Simulation summary

antifluorite Mg2Ge (Fm-3m), neutral B interstitial, 24-atom cell, Mg-rich by r2SCAN meta-GGA (remark: doubtful: it includes the strain energy of another functional's geometry) => defect formation enthalpy ΔH_f 3.4 eV
NiTiSi₂ (Pmmm), point defect Ta(Ti), 12.5% Ta doping, +1.5% biaxial strain in the (010) plane ({110} in the parent tetragonal cell) by DFT (PBEsol) => average DOS within approximately ±0.4 eV of the Fermi level 0.511 states/eV per atom
Mg₂Li₃ (C2/m) by DFT (PBE) => lattice constant a 14.35 Å, unit-cell parameter b 4.803 Å, c-axis length 3.027 Å, density 1.113 g cm⁻³, average nearest-neighbor distance 2.938 Å, β (conventional cell) 97.05 degrees
Zn₃TeO₆ (R3), point defect Va(Zn)× (site 3 of 3), supercell size: 40 atoms by HSE06+D3(BJ) => computed widest DOS gap near the Fermi level E_F 2.636 eV, computed ε(lowest unoccupied) − ε(highest occupied) 0.096 eV, net μ_spin per cell 2 Bohr magnetons, largest on-site spin moment 0.195 Bohr magnetons
α-SnS (Pnma), two-dimensional (2D) nanosheet, 2L by HSE06@PBE => ionisation energy 4.8 eV; vs expt.: SnS (Pnma): ionisation energy 4.71 eV (single crystal, 300 K, XPS)
tetragonal FeTe (P4/nmm) by PBE+D2 (remark: doubtful: it includes the strain energy of another functional's geometry) => heat of formation 0.0 eV atom⁻¹
rutile SnO₂ (001), thickness t = 8.0 Å by revTPSS => computed band gap E_g 0.7 eV; vs expt.: bulk SnO2 (P42/mnm): band gap 3.5 eV (approximate)
RbAsF₆ (112̄0) (R3̄), thickness t = 11.4 Å by HSE06@PBE => computed smallest direct gap 8.084 eV
NbW (Pm) by DFT-LDA => average DOS within approximately ±0.4 eV of the Fermi level 0.610 states/eV per atom
double perovskite TiLa₂MgO₆ (010), thickness t = 8.5 Å by DFT-LDA (remark: doubtful: it includes the strain energy of another functional's geometry) => surface energy σ 1.4 J m⁻²
FeMgF₄, (100) slab, ~10 Å thick ({110} of the parent tetragonal lattice), outermost F replaced by Br by DFT (PBEsol) => average nearest-neighbor distance 2.070 Å, geometric thickness (center to center of the outermost atoms) 10.99 Å, minimum distance d_min from a substitution site to any atom in the rest of the slab 2.568 Å
MoVTiHfO₈ (P2) by MACE-MPA-0 (machine-learned potential) (remark: doubtful: the cell and its end members may not have kept one structure) => excess enthalpy over a mechanical mixture of P2 HfTiV₂O₈ and P2 HfTiMo₂O₈ -10.46 meV per atom
NbHf₄N₅ (R3̄m) by DFT (PBEsol) => heat of formation -1.8 eV atom⁻¹
MoWB8 (P-1) by DFT (PBEsol) => average DOS within approximately ±0.4 eV of the Fermi level 0.099 states/eV per atom
MoW₂Ge₂Si₄ (100) (Fmm2), thickness t = 6.9 Å by DFT (PBEsol) => average DOS within approximately ±0.2 eV of the Fermi level 0.738 states/eV per atom
TiZrSrBaO₆ (F4̄3m) by SevenNet-0 (machine-learned potential) => heat of formation -3.2 eV atom⁻¹
ScYGeSiO₇ (P1) by SevenNet-0 (machine-learned potential) => bulk modulus K 129 GPa
Ga₈Se₇S (Cm) by PBE+D3(BJ) => average interlayer spacing 7.912 Å
2H-MoS2 (P63/mmc), Re substituting for Mo, 1 in 8 by DFT (PBEsol) (remark: doubtful) => net μ_spin per cell 0.000 Bohr magnetons, largest on-site spin moment 0.000 Bohr magnetons
HgZnS2 (P3m1), (11-20) surface, 7.9 Å film by HSE06@PBE => computed smallest direct gap 2.513 eV
ZrTiCN (R3m), point defect Va(Ti)×, supercell size: 28 atoms by r2SCAN meta-GGA => average DOS within approximately ±0.4 eV of the Fermi level 0.195 states/eV per atom
WS₂, point defect Mo(W) in a sheet, 1 in every 12 substituted by HSE03 => computed widest DOS gap near the Fermi level E_F 2.119 eV, computed ε(lowest unoccupied) − ε(highest occupied) 2.119 eV
HfSeTe (P3m1), two-dimensional (2D) nanosheet, 1 ML by PBE+D3(BJ) => cleavage energy E_cl 0.5 J m⁻²
MnSb, (112̄0) slab, ca. 8 Å thick by r2SCAN meta-GGA => vacuum work function 4.4 eV
W₃TaSe₄Te₄ (P3m1) by rVV10 => average DOS within approximately ±0.4 eV of the Fermi level 0.244 states/eV per atom
ZrCuSi2 (P4/nmm) by BLYP => average DOS within approximately ±0.4 eV of the Fermi level 0.421 states/eV per atom
ZnHg₂Be (001) (P2₁), thickness t = 6.3 Å by PW91 (remark: doubtful: it includes the strain energy of another functional's geometry) => surface energy σ 0.2 J m⁻²
CrWB₈ (C2/m), point defect Va(B)× (site 3 of 4), 30-atom supercell, elemental reference states by DFT (PBEsol) (remark: doubtful: it includes the strain energy of another functional's geometry) => defect formation enthalpy ΔH_f 3.0 eV
MoTa (Pm3̄m) by r2SCAN meta-GGA => average DOS within approximately ±0.4 eV of the Fermi level 0.682 states/eV per atom, isotropic shear modulus μ (Hill approximation) 74.70 GPa, Young's modulus (Voigt–Reuss–Hill average) 203.1 GPa, alloy formation energy referenced to the Im3̄m phases of molybdenum and tantalum -198.0 meV per atom, ν (Hill average) 0.360, longitudinal sound velocity v_l (polycrystalline) 4.964 km s⁻¹
Ti₇ZrN₄ (010) (Amm2), thickness t = 3.5 Å by PET-OMAD-S (machine-learned potential) => surface energy σ 2.2 J m⁻²
AlInCaO₄ (112̄0) (R3m), thickness t = 5.1 Å by DFT (PBEsol) => average nearest-neighbor distance 1.943 Å, film thickness measured between the outermost atomic centers 3.944 Å, separation of the closest pair of atoms 1.775 Å
ZnCuBe₄ (F4̄3m) by SCAN => average DOS within approximately ±0.4 eV of the Fermi level 0.141 states/eV per atom